Compound; Symmetry; System; Theory; Remark; Result
Nb2BSb; P63/mmc; -; r2SCAN+SOC; -; energy of formation -0.53 eV per atom
NbW3 intermetallic; Immm; -; PBEsol; -; "density of states within about 0.2 eV of the Fermi level 0.379 states/eV per atom; mean Fermi velocity 8.121 10⁵ m/s; shear modulus (Hill average) 129.2 GPa; Young's modulus (Hill average) 336.9 GPa; Drude plasma energy (mean over directions) 7.150 eV; resistivity times mean free path, ρλ (mean over directions) 9.301 10⁻¹⁶ Ω m²"
MgAgZn intermetallic; Imma; -; HSE06; without LO-TO splitting; top optical phonon 263 cm⁻¹
Mg3STe2; P-3m1; -; HISS; -; calculated smallest direct gap 2.429 eV
TiAl; P63/mmc; -; MS2; -; volume 16.6 Å³ per atom
BiCuO4 (bismuth copper oxide); Cmmm; +0.5% isotropic strain within the (001) plane; HSE06; -; calculated band gap 0.00 eV
Mg2HgZn2Se5; I-4m2; at 1.5 GPa; SCAN; -; volume 24.5 Å³ per atom
LiCsGeF6; P312; -3% isotropic strain within the (0001) plane; SevenNet-l3i5 (machine-learned potential); -; "energy relative to the unstrained cell 5.674 meV/atom; mean in-plane stress, positive in tension -1.813 GPa"